Crystal	Space group	System	Functional	Result
Mg6In2Ga	P-62m	Ga_i[0], 27 atoms/cell	r2SCAN	maximum change in position of a host atom 0.600 angstrom
MgNi2In4	R-3m	(10-11) surface, 7.4 Å film	r2SCAN	surface energy per unit area 0.9 J m⁻²
ScIrNiIn	F-43m	Sc_Ir[0], pure-element reservoirs, 32-atom supercell	r2SCAN	defect formation energy 2.1 eV
Fe7Ni3	-	thin (100)-oriented layer, ~13 Å slab cut parallel to the {110} planes of the cubic parent structure	PBEsol	work function φ 4.4 eV